formula; space group; case; functional; remark; result
h-boron nitride; No. 194; Zr(B) center; HSE; "less sure for a partly filled d or f shell; the host's gap may be too narrow; this method missed its lab check"; "transition level above valence band (+1/0) 3.69 eV; transition level below conduction band (+1/0) 1.83 eV; transition level above valence band (0/-1) 4.55 eV; transition level below conduction band (0/-1) 0.96 eV"
2H-molybdenum diselenide; -; Hᵢ center; DD-RSH-CAM; "a charge may not be stable; not checked against measurements"; "transition level above valence band (0/-1) 1.35 eV; transition level below conduction band (0/-1) 0.03 eV"
substitutional defect Sn_S in an unsupported 2H-MoS₂ sheet one monolayer thick; -; -; dielectric-dependent range-separated hybrid r²SCAN; such values missed their lab check; "transition level above valence band (+2/+1) -0.19 eV; transition level below conduction band (+2/+1) 2.95 eV; transition level relative to the vacuum level (+2/+1) -6.85 eV; transition level above valence band (+1/0) 0.68 eV; transition level below conduction band (+1/0) 2.07 eV; transition level relative to the vacuum level (+1/0) -5.98 eV"
Na adsorbed on free-standing single-layer 2H-WSe₂; -; -; r²SCAN+rVV10 + spin-orbit coupling; "depends on the cell's size; a carrier spreads over the cell; such values missed their lab check"; "transition level above valence band (+1/0) 1.04 eV; transition level below conduction band (+1/0) 0.37 eV; transition level relative to the vacuum level (+1/0) -4.04 eV; transition level above valence band (0/-1) 1.84 eV; transition level below conduction band (0/-1) -0.42 eV; transition level relative to the vacuum level (0/-1) -3.25 eV"
As2Se3; C2/m; interstitial W; G0W0@r²SCAN + r²SCAN+rVV10 relaxation energies; "a lower state may be missing; spin-orbit coupling matters here, and is left out; less sure for a partly filled d or f shell; not converged with the cell's size; not checked against measurements"; transition level above valence band (+2/0) 0.58 eV
anatase titania; No. 141; Br(O) center; HSE06 + a hydrogenic model with r²SCAN's band mass; "the host's gap is unsure; this method missed its lab check"; "transition level above valence band (+1/0) 3.68 eV; transition level below conduction band (+1/0) 0.00 eV"
alpha-aluminium oxide; -; Be(Al) center; DD-RSH-CAM; "the host's gap may be too wide; this method missed its lab check"; "transition level above valence band (0/-1) 2.65 eV; transition level below conduction band (0/-1) 7.33 eV"
wurtzite AlN; P63mc; vanadium (V, which isn't a vacancy) on Al's site; r²SCAN with HSE06 band edges; "less sure for a partly filled d or f shell; the host's gap may be too narrow; this method missed its lab check"; "transition level above valence band (+2/+1) 1.76 eV; transition level below conduction band (+2/+1) 3.84 eV; transition level above valence band (+1/0) 2.61 eV; transition level below conduction band (+1/0) 2.99 eV; transition level above valence band (0/-1) 4.80 eV; transition level below conduction band (0/-1) 0.80 eV"